DFT results

With r2SCAN + T-matrix and Boltzmann transport, we obtain for a Pt-for-C substitution in zinc-blende carborundum (defect charge +1, spin moment 1 μ_B, 1×10²⁰ defects per cm³, phonon-electron scattering not included) (remark: this method missed its lab check on dopants that give free carriers; the defect's scattering is probably a little low; leaves out scattering by the defect's spin or reorientation) a lattice thermal conductivity at 300 K (free paths limited by boundaries to 20 nm) of 29.0 W/(m K), a lattice thermal conductivity at 300 K (free paths limited by boundaries to 100 nm) of 61.9 W/(m K) and a lattice thermal conductivity at 300 K (free paths limited by boundaries to 1000 nm) of 94.4 W/(m K).
Calculations on vanadium on a lattice site in carbon in Fd3̄m, no. 227 (uncharged, spin magnetic moment 1 μ_B) with r2SCAN + T-matrix and Boltzmann transport (remark: this method missed its lab check; leaves out scattering by the defect's spin or reorientation; rough, as its electronic state depends on the k-points) yield a lattice thermal conductivity at 300 K (1e17 defects/cm³) of 2310 W/(m K), a lattice thermal conductivity at 300 K (1e18 defects/cm³) of 2140 W/(m K), a lattice thermal conductivity at 300 K (1e19 defects/cm³) of 1420 W/(m K) and a lattice thermal conductivity at 300 K (1e20 defects/cm³) of 489 W/(m K).
Calculations on Sb on Al's site in alpha-Al2O3 in R-3c (charge -2, Sb relaxed off the site, no free-carrier scattering, 1e20 defects/cm³, averaged over directions) with PBEsol (partly with r2SCAN force constants) + T-matrix and Boltzmann transport (remark: the same calculation in r2SCAN missed its lab check on dopants that give free carriers; the defect's scattering is probably a little low; may not be converged in the phonon mesh; the change in the bonds probably reaches beyond the atoms calculated) yield a lattice thermal conductivity at 300 K (with only the defect's force-constant change) of 26.0 W/(m K).
With HSE06 (partly with r2SCAN force constants) + T-matrix and Boltzmann transport, we obtain for I on Si's site in diamond cubic Si in Fd-3m (charge +1, no free-carrier scattering, 1e20 defects/cm³) (remark: the same calculation in r2SCAN missed its lab check on dopants that give free carriers; rough, as its electronic state depends on the k-points) a lattice thermal conductivity at 300 K (with only the defect's mass change) of 77.1 W/(m K) and a lattice thermal conductivity at 300 K (with only the defect's force-constant change) of 75.1 W/(m K).